Simulation summary

Within r2SCAN+rVV10, a monoclinic H3 K1 Li2 O3(1 0 0) slab [P21/m] (terminated by H over O, from the bulk band edges) is found to have an ionisation energy of 4.93 eV.
Within DD-RSH-CAM, the point defect Mg_Ga in orthorhombic Ga1 Mg2 N4 P1 [Pmn21] (remark: further charges may be stable) is found to have an acceptor ionization energy (-/0) of 1.16 eV and a (-/0) CTL below the CBM of 3.75 eV.
a cubic magnesium titanium oxide Mg6TiO8(1 0 0) slab [Fm-3m] (terminated by Mg2TiO4 over O, from the bulk band edges) was studied in r2SCAN, where its ionisation energy equals 6.07 eV.
a cubic V-Rh compound VRh3(1 1 0) slab [Pm-3m] (terminated by VRh over 2 Rh and, on the other side, terminated by 2 Rh over VRh) was studied in r2SCAN, where its average surface energy of the two slab faces equals 2.75 J m⁻² and its mean tensile surface stress averaged over in-plane directions equals 2.0 N/m.
The (112) surface of Ba2Pd3AgIn4 [P-4m2] (ending in PdIn over Ba2PdAgIn2) was studied in r2SCAN, where its shift of the outer In atoms toward the vacuum, relative to the slab midplane equals -0.06 angstrom and its shift of the outer Pd atoms toward the vacuum, relative to the slab midplane equals -0.61 angstrom.
Within r2SCAN, the (001) surface of Sr6FeIr2O12 [C2/m] (ending in 3 O over 3 Sr) is found to have an E_vac − E_F of 2.75 eV.
Within r2SCAN, an orthorhombic sodium cadmium chloride Na2CdCl4(0 1 0) slab [Pbam] (terminated by Cl over Na, from the bulk band edges) is found to have an ionisation energy of 7.13 eV.
Within r2SCAN, a cubic V-Sn compound V3Sn(1 1 0) slab [Pm-3n] (terminated by a half layer of Sn over 2 V) is found to have an E_vac − E_F of 4.55 eV.
A random alloy of RhGa0.733Mg0.267 [Pm-3m] was studied in r2SCAN, where its mean atomic volume equals 13.7 Å³/atom.
a tetragonal Ti-Bi compound Ti2Bi(1 0 1) slab [I4/mmm] (terminated by a half layer of Ti over Bi) was studied in r2SCAN, where its atom-projected moment m of the Ti atoms closest to the surface equals 0.75 μB.
Within r2SCAN+rVV10, a rhombohedral ordered Mg0.5Hg0.5Te(11-20) slab [R3m] (terminated by MgHgTe2 over MgHgTe2, from the bulk band edges) is found to have a CBM depth below vacuum of 4.77 eV.
Within r2SCAN with HSE06 band edges, Si on N's site in wurtzite AlN [P63mc] (in the growth that favours it most) (remark: further charges may be stable) is found to have a formation energy at the VBM for charge state +2 of 1.81 eV, a formation energy at the VBM for charge state +1 of 3.59 eV, a formation energy at the VBM for charge state 0 of 6.01 eV and a formation energy at the VBM for charge state -1 of 9.09 eV.
The La_Zr-Sc_Zr complex in monoclinic ZrO2 was studied in PBE0 (remark: the host may rearrange around La_Zr–Sc_Zr(0)), where its pairing energy (La_Zr[0] + Sc_Zr[0] ⇌ (La_Zr-Sc_Zr)[0], energy cost of separating the pair) equals 1.40 eV.
Within r2SCAN+rVV10, a self-trapped electron polaron in monoclinic Ge1 S3 Sn1 [P21/c] is found to have an energy gain upon self-trapping of 0.27 eV, an E_c − E_t of 1.20 eV, a structural distortion energy ΔE_dist of 0.93 eV and a hopping activation energy E_a of 0.27 eV.
A statistically disordered mixed crystal of ZnO1−xTex (x = 0.021) [P63mc] was studied in r2SCAN, where its mean atomic volume equals 12.0 Å³/atom.
cubic ordered In0.25Ga0.75N [P-43m] was studied in r2SCAN with HSE06 band edges, where its p-type doping limit above the VBM equals 0.05 eV and its depth of the n-type pinning level below E_C equals -1.72 eV.
A neutral Si vacancy in VNiSi [Pnma] (Si-rich) was studied in r2SCAN, where its unrelaxed defect formation energy equals 3.86 eV and its net magnetic moment change Δμ equals 1.1 μB.
Within r2SCAN, an orthorhombic IrSi(1 0 0) slab (terminated by Si over 2 Ir) is found to have a shift of the outer Si atoms toward the vacuum, relative to the slab midplane of -0.18 angstrom.
Within r2SCAN with HSE06 band edges, Mg on Ga's site in GaAlO3 [R32] (remark: further charges may be stable) is found to have an unpaired electron count at charge 0 of 1 and an unpaired electron count at charge -1 of 0.00.
Within r2SCAN, cubic Ge3 O12 Sb4 [I-43d] is found to have a hull distance of 8 meV per atom, an atomization energy per atom of 4.54 eV per atom, a mass per unit volume of 5.07 g/cm³ and a formation energy per atom including spin-orbit coupling of -1.584 eV per atom.
Within r2SCAN, Ti on Si's site next to interstitial O in 4H-SiC [P63mc] is found to have a (0/+) CTL above the VBM of -0.19 eV and a (2-/0) CTL above the VBM of 2.08 eV.
monoclinic As2 Ba2 Ge1 [P21/c] was studied in r2SCAN+rVV10, where its minimum Ge–As interatomic distance equals 2.39 angstrom and its minimum Ba–As interatomic distance equals 3.27 angstrom.
Within r2SCAN+rVV10, the (100) surface of La6P2Te3S [C2/m] (ending in La over PTe, La, La and TeS) is found to have a mean of the two principal surface stresses (tension positive) of 1.1 N/m.
an orthorhombic As1 La1 O2 Ti1(0 0 1) slab [Cmcm] (terminated by a half layer of LaAs over O) was studied in r2SCAN, where its specific surface energy equals 1.40 J m⁻².
Within HSE06, the As_Si-v_Si complex in zinc-blende Si0.5Ge0.5 (ordered arrangement of the alloy atoms) (remark: As_Si–v_Si(-3) can rearrange into a lower defect; shallow levels aren't counted) is found to have a q_min (most negative stable charge) of -3 e.
The point defect As_S in monoclinic Mg1 P1 S2 Se1 [C2/m] was studied in r2SCAN+rVV10 with HSE06 band edges (remark: further charges may be stable), where its full width at half maximum of the emission band at 300 K for electron capture at charge 0 equals 0.38 eV.
Within r2SCAN, an orthorhombic palladium uranium sulfide PdU2S4(1 1 1) slab [Fdd2] (terminated by a half layer of U over PdS, from the bulk band edges) is found to have an ionisation energy of 3.68 eV.
Within r2SCAN+U, a rhombohedral calcium vanadium oxide CaVO2(21-34) slab [R-3m] (terminated by CaVO2 over CaVO2) is found to have a bulk CBM minus lowest unoccupied surface-state energy of 1.69 eV and a mean of the two principal surface stresses (tension positive) of 1.2 N/m.
a triclinic Cl2 O3 Rb1 Se1 Y1(0 1 0) slab [P-1] (terminated by O over Cl, from the bulk band edges) was studied in HSE06, where its ionisation energy equals 7.97 eV.
Within r2SCAN+rVV10, a monoclinic C7H3AgN2O6(0 1 1) slab [P21/c] (terminated by O (out of CO2) over O (out of C3O2), N, O, CH, H, CON, C, H, C3O (out of C3O2), CO (out of CO2) and CNH, from the bulk band edges) is found to have an ionisation energy of 6.77 eV.
Within HSE06, trigonal silver hafnium chloride Ag2HfCl6 [P-31m] is found to have a computed band gap of the monolayer of 4.11 eV.
Within r2SCAN+rVV10, a neutral Ba vacancy in Ba3In2P4 [C2/c] (site 4e at 0 0.1 0.25, Ba-rich) is found to have a formation energy of 4.80 eV.